PET-OMAD-S (machine-learned potential) gives a neutral Si-site vacancy (V$_{\mathrm{Si}}$) (next to 3 Ti and 3 W) in WTi$_{2}$C$_{2}$Si [P3m1] (vs. pure elements, 48 atoms/cell) a formation energy of 1.99 eV. DFT (PBEsol) predicts that a neutral He interstitial defect (He$_{\mathrm{i}}$) in MgTe [Imm2] (+0.5% biaxial (110) strain, 32-atom supercell, Mg-rich conditions) has a formation energy of 0.30 eV. PET-MAD-S 1.6 (machine-learned potential) predicts that a neutral S-site vacancy (V$_{\mathrm{S}}$) in La$_{3}$SeS$_{2}$ [P$\bar{3}$m1] (vs. pure elements, 24 atoms/cell) has a formation energy of 5.28 eV. HSE06 hybrid DFT predicts that neutral antisite Pt on the Cu sublattice (Pt$_{\mathrm{Cu}}$) in Ca$_{2}$Pt$_{3}$Cu [R$\bar{3}$m] (vs. pure elements, 24 atoms/cell) (remark: doubtful: it includes the strain energy of another functional's geometry) has a formation energy of -0.53 eV. r²SCAN+rVV10 gives neutral antisite Cd on the S sublattice (Cd$_{\mathrm{S}}$) in MgCdS$_{2}$ [P$\bar{4}$m2] (vs. pure elements, 32 atoms/cell) (remark: doubtful: it includes the strain energy of another functional's geometry) a formation energy of 5.70 eV. rev-vdW-DF2 predicts that a neutral Zr-site vacancy (V$_{\mathrm{Zr}}$) in ZrTa$_{3}$Nb$_{4}$ [P4/mmm] (vs. pure elements, 32 atoms/cell) (remark: doubtful: it includes the strain energy of another functional's geometry) has a formation energy of 2.08 eV. MACE-MPA-0 (machine-learned potential) predicts that neutral antisite Mn on the Pt sublattice (Mn$_{\mathrm{Pt}}$) (site 3 of 3) in MnPt$_{5}$ [C2/m] (36-atom host supercell, Mn-rich regime) has a formation energy of -0.98 eV. r²SCAN+SOC predicts that a neutral Tl-site vacancy (V$_{\mathrm{Tl}}$) in YTlSeTe [R3m] (vs. pure elements, 28 atoms/cell) (remark: doubtful: it includes the strain energy of another functional's geometry) has a formation energy of 0.97 eV. r²SCAN+rVV10 gives a neutral vanadium-site vacancy (v$_{\mathrm{V}}$) (next to 2 Al and 6 V) in V$_{7}$Al [Cmmm] (32-atom host supercell, Al-rich regime) a formation energy of 2.84 eV. MS2 predicts that a neutral Sc-site vacancy (V$_{\mathrm{Sc}}$) (15-fold site) in Sc$_{5}$Si$_{3}$ [P6$_{3}$/mcm] (32-atom host supercell, Si-rich regime) (remark: doubtful: it includes the strain energy of another functional's geometry) has a formation energy of 2.46 eV. vdW-DF2 gives neutral antisite B on the P sublattice (B$_{\mathrm{P}}$) in B$_{4}$P$_{2}$AsSb [P$\bar{4}$m2] (vs. pure elements, 32 atoms/cell) a formation energy of 2.48 eV. SCAN predicts that a neutral Ir-site vacancy (V$_{\mathrm{Ir}}$) (13-fold site) in TaIr$_{3}$Al$_{2}$ [P4/mmm] (vs. pure elements, 24 atoms/cell) (remark: doubtful: it includes the strain energy of another functional's geometry) has a formation energy of 3.18 eV. DFT (PBEsol) predicts that neutral antisite Ge on the Ga sublattice (Ge$_{\mathrm{Ga}}$) in Ca$_{3}$Pd$_{2}$Ga$_{3}$Ge [P31m] (vs. pure elements, 27 atoms/cell) has a formation energy of 0.06 eV. TM predicts that a neutral Sc-on-Y antisite in YScGe2 [Pmc21] (32-atom cell, from the pure elements) (remark: doubtful: it includes the strain energy of another functional's geometry) has a formation energy of 0.25 eV. AM05 predicts that a neutral Hf-site vacancy (V$_{\mathrm{Hf}}$) in HfPt$_{2}$Si$_{2}$ [I4/mmm] (vs. pure elements, 25 atoms/cell) (remark: doubtful: it includes the strain energy of another functional's geometry) has a formation energy of 2.57 eV. DFT (PBEsol) gives a neutral O interstitial in YbAl2 [Fd-3m] (24-atom cell, Yb-rich) a formation energy of -3.68 eV. r²SCAN+SOC predicts that a neutral Hf vacancy (next to 2 Al and 8 Ge) in Hf4AlGe7 [C2] (48-atom cell, from the pure elements) (remark: doubtful: it includes the strain energy of another functional's geometry) has a formation energy of 2.72 eV. r2SCAN meta-GGA gives neutral antisite Al on the Si sublattice (Al$_{\mathrm{Si}}$) in NaAlSi [P4/nmm] (vs. pure elements, 24 atoms/cell) (remark: doubtful) a formation energy of 0.84 eV. DFT (PBEsol) gives a neutral In-site vacancy (V$_{\mathrm{In}}$) (site 2 of 3) in In$_{3}$Ga$_{3}$As$_{4}$Sb$_{2}$ [Pmm2] (vs. pure elements, 24 atoms/cell) a formation energy of 1.95 eV. PET-OMAD-S (machine-learned potential) gives the neutral Pd self-interstitial (Pd$_{\mathrm{i}}$) in PtPd$_{3}$Te$_{8}$ [C2/m] (vs. pure elements, 36 atoms/cell) a formation energy of 0.12 eV. HSE06 hybrid DFT predicts that a neutral O-site vacancy (V$_{\mathrm{O}}$) (5-fold site) in Ca$_{6}$TiO$_{8}$ [Fm$\bar{3}$m] (vs. pure elements, 30 atoms/cell) (remark: doubtful: it includes the strain energy of another functional's geometry) has a formation energy of 6.65 eV. HSE06 hybrid DFT predicts that neutral antisite Ga on the Al sublattice (Ga$_{\mathrm{Al}}$) in In$_{2}$GaAlAs$_{4}$ [I$\bar{4}$2m] (vs. pure elements, 40 atoms/cell) (remark: doubtful: it includes the strain energy of another functional's geometry) has a formation energy of 0.35 eV. DFT (PBEsol) predicts that a neutral Be-site vacancy (V$_{\mathrm{Be}}$) in BeCdSe$_{2}$ [P$\bar{4}$m2] (vs. pure elements, 32 atoms/cell) has a formation energy of 3.05 eV. DFT-LDA predicts that a neutral Cr-on-Sc antisite in Sc2Cr2CSi2 [C2/m] (28-atom cell, from the pure elements) (remark: doubtful: it includes the strain energy of another functional's geometry) has a formation energy of 4.16 eV.